* reaction Cu(P(CH3)3)(acac)(g) + 7/2 O3(g) → Cu(s) + CH3C(O)CHCO(g) + P(CH3)3(g) + CO2(g) + 7/2 O2(g) + 3/2 H2O(g), acac: acetylacetonate: ωB97M(2) with measured sublimation enthalpies (remark: the same calculation in ωB97M-V missed its lab check) ΔH_rxn(298 K) -12.33 eV
* SiC [P63mc, No. 186], one O atom replacing C at a (6,2) stacking fault (double Shockley type) on the (0001) plane, 4H polytype, Zhdanov numbers counted towards the Si face, charge 0: HSE06 on r2SCAN geometries (remark: not checked against measurements; a lower structure may be missing) segregation energy at the site closest to the fault plane (negative = bound) -0.340 eV
* wurtzite AlN, Hf(Al)-B(Al) associate, charge 0, spin 1/2, about C1 symmetry, nucleus: Hf with 5 N at 2.06 to 2.82 Å, part of the defect and with the most spin: DD-PBE0 on HSE06 geometries net unpaired spin inside the atomic Voronoi polyhedron 0.398 electrons
* the reaction Al(CH3CH(CH2)CH3)3F* + ZrF3* → Al(CH3CH(CH2)CH3)2F* + Zr(CH3CH(CH2)CH3)F3* on Al-terminated D023-ZrAl3(110): rev-vdW-DF2 (remark: the barrier may be too low, as DFT didn't follow the whole path) aluminum-carbon distance in the activated complex (bond being broken) 2.09 Å, C–Zr distance in the transition state, forming bond 2.78 Å, imaginary frequency of the transition state (magnitude, rigid slab) 36 1/cm, net charge on the adsorbate at the saddle point (Bader partitioning) -1.94 e, zero-point energy contribution to the forward activation barrier 0.00 eV
* TaC [Fm-3m, No. 225], in tension along [111], other stresses relaxed: r2SCAN (remark: past the first instability in r2SCAN) strain energy at 12.5% tensile strain 232.4 meV per atom, strain energy at 15% tensile strain 325.5 meV per atom, strain energy at 17.5% tensile strain 430.3 meV per atom, strain energy at 20% tensile strain 545.3 meV per atom, strain energy at 22.5% tensile strain 668.9 meV per atom, strain energy at 25% tensile strain 799.5 meV per atom
* La2Si2O7 glass, reaction Si-O + HF → Si-F + H-O of one molecule with one Si-O bond, at one 1.66 Å bond picked as typical, with the attacked Si bonded to 4 O, and the leaving O to 2 Si at an angle of 118° to the bond: r2SCAN+rVV10 (remark: a learned potential made the glass; other bonds change too; the highest of 2 saddles; rough, as the saddle's unstable mode wasn't resolved; the attacked bond doesn't fully break) zero-point energy (ZPE) contribution to the transition state energy, referenced to the isolated molecule and the empty glass 0.07 eV
* bare Ru(0001), surface Ru atom (bonded to 9 Ru, and to C of the adsorbate; 0.1 Å above the adsorbate-free surface's top heavy atom) beside intact adsorbed Co(CO)3(NO), coverage 0.99 per nm²: r2SCAN on r2SCAN+rVV10 geometries (remark: partly dissociated, with a bond stretched by over 18%) Bader atomic charge q(Ru) in the electronic ground state 0.11 e, Bader charge of Ru with the core hole (hole charge included) -0.18 e
* Mg3CdTe4 [P-43m, No. 215], La(Cd), an ordered alloy, with the pure elements as reservoirs: r2SCAN+rVV10 with HSE06 band edges (remark: not checked against measurements) formation energy ΔE_f with the Fermi level at the center of the bandgap -1.72 eV, energetically most favorable charge state, Fermi level halfway between VBM and CBM 1 e
* TiAl [P4/mmm], free-standing 1.01 nm diameter [100] nanowire, indices of the four-atom cell, 20 atoms per repeat, as Al10Ti10, 300 K, current along the wire: PBEsol on rescaled r2SCAN geometries (remark: not checked against measurements) Sharvin conductance 3.74 G₀, ballistic conductance per unit cross-sectional area 0.363 ×10¹⁵ S/m², bulk-normalized ballistic conductance per area 0.405, conductivity relative to bulk at the same constant relaxation time 0.148, majority-spin ballistic conductance fraction G_maj/(G_maj + G_min) 61 %
* antiparallel bilayer of GaSe-type AlSe on GaSe in AbbA BaaB stacking, sites lettered from the bottom, anions in capitals, strained to a common lattice: optB86b-vdW (remark: not checked against measurements) VBM energy with the top-side vacuum level set to zero -5.691 eV, conduction band edge with respect to the vacuum level above the slab -4.028 eV
* SiH2I2 adsorbed on Co/Si-terminated CoSi(100) precovered with 8.5 Cl per nm², 1.17 nm² cell: rev-vdW-DF2 (remark: this method missed its lab check on clean surfaces; the surface itself rearranges; it may split as it lands; an adsorbate has partly split; an adsorbed state may be short-lived; it binds differently on the clean surface) ΔE_ads relative to the clean surface (positive = weaker adsorption) 2.09 eV
* α-PdCl2 (110), reaction PdH* + Cl* → Pd vacancy + PdHCl(g) at a top Pd atom (originally bonded to 4 Cl), 1.55 nm² cell: r2SCAN+rVV10 (remark: not checked against measurements) etch product desorption energy 4.50 eV
* the reaction CH3OH* → CH3* + OH* on Mo(110) precovered with 1.7 PhEt per nm², 1.75 nm² cell, PhEt: ethylbenzene: rev-vdW-DF2 (remark: this method missed its lab check on clean surfaces' barriers; the search may have missed a lower arrangement of the layer) activation energy from the adsorbed reactant 1.04 eV, reverse barrier height, E_b,rev, from products at infinite separation on the surface 2.97 eV, transition-state energy relative to the gas-phase reactant 0.41 eV
* W(110) surface carrying 4.7 adsorbed nitrogen atoms per nm², with no termination before adsorption, removal of one surface atom as W(g), 0.85 nm² cell: rev-vdW-DF2//r2SCAN+rVV10 (remark: not checked against measurements; an upper bound) energy of removal at the most favourable site found, using surface ligands where any are needed 9.78 eV
* single-atom Ta on H-saturated diamond(111) (one H per top-layer C): transition-state theory on PBEsol (remark: the same calculation in r2SCAN+rVV10 missed its lab check on barriers; the prefactor is assumed, and may be tenfold off; only a scale, as the barrier is under 3 kT) hopping rate per path in the easiest direction at 25 °C 1.4e+12 s⁻¹, hopping rate per path in the easiest direction at 100 °C 2.3e+12 s⁻¹, hopping rate per path in the easiest direction at 250 °C 4.6e+12 s⁻¹, hopping rate per path in the easiest direction at 400 °C 7.2e+12 s⁻¹
* Sn at the coincidence-site interface joining W(001) to TiN(001), one solute atom per 0.80 nm², matched at 8:9 surface cells, rotated by 45°, TiN strained by -0.2% and -0.2%: r2SCAN (remark: this method missed its lab check; an idealized interface, with no sites tried inside the TiN) Rice-Wang strengthening energy per solute atom (positive = strengthening, negative = embrittling), solute remaining on the TiN surface 0.66 eV, ΔW_sep (solute on the TiN fracture surface) 0.13 J/m²
* Pd2Si [P-62m, No. 189], vacancy-assisted chromium migration, on Pd's site, paired with a vacancy of Pd: optB86b-vdW on r2SCAN geometries (remark: not checked against measurements) vacancy–solute binding energy, positive for attraction 0.09 eV
* Al2O3(1-102) (α phase, hydroxylated, terminal OH: 4.1 nm⁻², bridging OH: 4.1 nm⁻²), N atom (bonded to 2 H and C, and to Al of the surface; donating 2 H bonds to O) of intact adsorbed aniline, coverage 0.82 per nm²: PBEsol ΔSCF on r2SCAN+rVV10 geometries (remark: not checked against measurements) N 1s XPS chemical shift vs. N bonded to 2 H and C in gas-phase aniline (C6H5NH2) -0.81 eV
* gaseous HfF4(AsH3), name: (arsine)tetrafluorohafnium: G0W0@ωB97X-D3(BJ)//ωB97X-D3(BJ) (remark: not checked against measurements) binding energy of occupied level 1, counted from the highest, with levels of like energy grouped 11.6 eV, binding energy of occupied level 2, counted from the highest, with levels of like energy grouped 14.3 eV, binding energy of occupied level 3, counted from the highest, with levels of like energy grouped 14.6 eV, binding energy of occupied level 4, counted from the highest, with levels of like energy grouped 14.6 eV, binding energy of occupied level 5, counted from the highest, with levels of like energy grouped 14.8 eV, binding energy of occupied level 6, counted from the highest, with levels of like energy grouped 15.6 eV
* the reaction CH3C(C)CH* → CH3CCH* + C* on Al/Co-terminated CoAl(110): rev-vdW-DF2 (remark: not checked against measurements) energy change of the surface reaction, each species adsorbed on its own -0.69 eV
* gaseous Hf(SiH3)(NMe2)3, name: tris(dimethylamido)(silyl)hafnium: ωB97M-V//ωB97X-D3(BJ) ΔE for cation relaxation from the neutral equilibrium structure -0.77 eV
* β-Ga2O3 [C2/m, No. 12], H(i)-Zr(Ga) associate, in its lowest form at each charge: r2SCAN (remark: the pair may not be bound; not checked against measurements) relaxation volume in charge state +2 with the Fermi level at the valence band maximum 11.5 Å3, relaxation volume in charge state +2 with the Fermi level at the conduction band minimum 25.9 Å3, biaxial strain coefficient of the formation energy ((001) plane, tensile strain positive) in charge state +2, Fermi energy at the valence-band maximum -174 meV/%, slope of defect formation energy vs. tensile strain, uniaxial stress along [100], charge +2, Fermi level at the valence band edge -31 meV/%
* gas-phase oxidative addition Rh(hfac)(CO) + CH4 -> RhH(hfac)(CH3)(CO) (hfac = hexafluoroacetylacetonate), hfac: hexafluoroacetylacetonate: PW6B95-D3(BJ)//ωB97X-D3(BJ) (remark: the same calculation in ωB97M-V missed its lab check on transition metals' reaction enthalpies; a species has a lower, rearranged form) Δ_rH(298 K) -25.5 kJ mol⁻¹
* Ni2Si [Pnma, No. 62], Co impurity, rich limits set by the pure elements or spontaneous vacancies, ignoring other compounds: r2SCAN (remark: not checked against measurements) equilibrium E_a for interstitial diffusion from the ground-state site, Ni-rich 3.90 eV, equilibrium E_a for interstitial diffusion from the ground-state site, Si-rich 4.56 eV